First-principles data

- HF(a) + O(a) → OH(a) + F(a) on Pt(111): optB88-vdW//rev-vdW-DF2 (remark: the same calculation in rev-vdW-DF2 missed its lab check; the top lies below the separated reactants or products) activation barrier from reactants adsorbed at infinite separation 0.30 eV